At the r2SCAN+rVV10 level, wz-AlN:Mg,Ti with 16.7% Mg and 16.7% Ti as percentages of all cation sites (fully relaxed, single Al32Mg8Ti8N48 SQS) shows an average AIM (Bader) charge of Al of 2.50 e, an average AIM (Bader) charge of Mg of 1.70 e, an average AIM (Bader) charge of Ti of 2.04 e and an average AIM (Bader) charge of N of -2.29 e.
According to r2SCAN+rVV10, layered hexagonal (held flat) AlN with Zn on 8.33% of the cation sites and Si on 8.33% of the cation sites (clamped to the wurtzite phase's (0001) plane at +1% biaxial strain, one quasi-random Al40Zn4Si4N48 cell) has an average AIM (Bader) charge of Al of 2.53 e, an average AIM (Bader) charge of Zn of 1.13 e, an average AIM (Bader) charge of Si of 3.18 e and an average AIM (Bader) charge of N of -2.46 e.
According to r2SCAN+rVV10, w-AlN:In with In at 8.33% of cation sites ((0001) film, -3% biaxial strain, one Al44In4N48 SQS) has an average AIM (Bader) charge of Al of 2.50 e, an average AIM (Bader) charge of In of 1.55 e and an average AIM (Bader) charge of N of -2.42 e.
According to r2SCAN+rVV10, layered hexagonal (held flat) AlN with Mg on 12.5% of the cation sites and Ti on 12.5% of the cation sites (stress-free, one quasi-random Al36Mg6Ti6N48 cell) has an average AIM (Bader) charge of Al of 2.52 e, an average AIM (Bader) charge of Ti of 2.06 e, an average AIM (Bader) charge of Mg of 1.71 e and an average AIM (Bader) charge of N of -2.36 e.
At the r2SCAN+rVV10 level, Al0.67Sc0.33N in the flat-layer P6_3/mmc-type hexagonal structure (planarity imposed), cation sites 12.5% occupied by Si and 4.17% vacant for charge neutrality (fully relaxed, single Al24Sc16Si6N48 SQS) shows an average AIM (Bader) charge of Al of 2.51 e, an average AIM (Bader) charge of Sc of 1.88 e, an average AIM (Bader) charge of Si of 3.11 e and an average AIM (Bader) charge of N of -2.27 e.
According to r2SCAN+rVV10, antipolar orthorhombic (Pbca) ZrO2 with Al on 6.25% of the cation sites, Ce on 3.12% of the cation sites and compensating vacancies on 1.56% of the O sites (stress-free, one quasi-random Zr29Al2CeO63 cell) has an average AIM (Bader) charge of Al of 2.59 e, an average AIM (Bader) charge of Zr of 2.68 e, an average AIM (Bader) charge of Ce of 2.41 e and an average AIM (Bader) charge of O of -1.36 e.
According to r2SCAN+rVV10, wz-AlN:Mg,W with 12.5% Mg and 4.17% W as percentages of all cation sites (fully relaxed, single Al40Mg6W2N48 SQS) has an average AIM (Bader) charge of Al of 2.50 e, an average AIM (Bader) charge of Mg of 1.69 e, an average AIM (Bader) charge of W of 2.51 e and an average AIM (Bader) charge of N of -2.40 e.
At the r2SCAN+rVV10 level, ZB Al0.67Sc0.33N containing 12.5% lutetium (cation basis) (fully relaxed, single Al26Sc16Lu6N48 SQS) shows an average AIM (Bader) charge of Al of 2.48 e, an average AIM (Bader) charge of Sc of 1.86 e, an average AIM (Bader) charge of Lu of 1.90 e and an average AIM (Bader) charge of N of -2.20 e.
At the r2SCAN+rVV10 level, Ga-doped layered hexagonal Al0.75Sc0.25N (8.33% of cation sites, layers held flat) (-3% biaxial strain relative to the wurtzite phase's (0001) plane, one Al32Sc12Ga4N48 SQS cell) shows an average AIM (Bader) charge of Al of 2.52 e, an average AIM (Bader) charge of Ga of 1.69 e, an average AIM (Bader) charge of Sc of 1.84 e and an average AIM (Bader) charge of N of -2.28 e.
At the r2SCAN+rVV10 level, wz-AlN:Zn,Mo with 25% Zn and 8.33% Mo as percentages of all cation sites (fully relaxed, single Al32Zn12Mo4N48 SQS) shows an average AIM (Bader) charge of Al of 2.50 e, an average AIM (Bader) charge of Mo of 2.24 e, an average AIM (Bader) charge of Zn of 1.11 e and an average AIM (Bader) charge of N of -2.13 e.
According to r2SCAN+rVV10, rock salt Al0.67Sc0.33N with Ga on 8.33% of the cation sites (stress-free, one quasi-random Al28Sc16Ga4N48 cell) has an average AIM (Bader) charge of Al of 2.52 e, an average AIM (Bader) charge of Sc of 1.90 e, an average AIM (Bader) charge of Ga of 1.72 e and an average AIM (Bader) charge of N of -2.25 e.
According to r2SCAN+rVV10, the rock-salt phase of Al0.75Sc0.25N containing 4.17 at.% Mg (cation basis) and 4.17 at.% O (anion basis) (fully relaxed, single Al34Sc12Mg2N46O2 SQS) has an average AIM (Bader) charge of Al of 2.53 e, an average AIM (Bader) charge of Sc of 1.90 e, an average AIM (Bader) charge of Mg of 1.72 e, an average AIM (Bader) charge of O of -1.64 e and an average AIM (Bader) charge of N of -2.37 e.